DFT results

Rb2ThRe2N6 (C2/m) / r2SCAN / volume 20.0 Å³/atom
Ta3RuB7 (Cmcm) / r2SCAN / field gradient Vzz (Ru) -3.82 ×10²¹ V/m² / field gradient's asymmetry (Ru) 0.86 / quadrupole coupling size (Ru) 42.5 MHz / highest NQR line (Ru) 11.5 MHz
Ag2BiV3S6 (P-62m) / r2SCAN / states at Fermi level with spin-orbit coupling 0.42 per eV per atom
BaAg7F12 (Im-3) / r2SCAN / formation energy -1.68 eV/atom
Ag2PtBr6 (R-3) / r2SCAN+rVV10 / mean Bader basin volume (Ag) 20.7 Å³ / mean Bader basin volume (Pt) 16.1 Å³ / mean Bader basin volume (Br) 29.5 Å³
Tl2NiTiO6 (C2/m) / r2SCAN+U / net magnetic moment 0.00 μB/atom
Mg3Ga4Al2 (C2/m) / r2SCAN / volume 19.4 Å³/atom
Y2MgPd5Zn2 (P4/mbm) / r2SCAN / plasma frequency 4.11 eV / rms Fermi velocity 5.12 ×10⁵ m/s / resistivity times mean free path 15.8 ×10⁻¹⁶ Ω m² / lowest plasma frequency 3.29 eV / highest plasma frequency 5.39 eV / resistivity times mean free path along best axis 9.53 ×10⁻¹⁶ Ω m²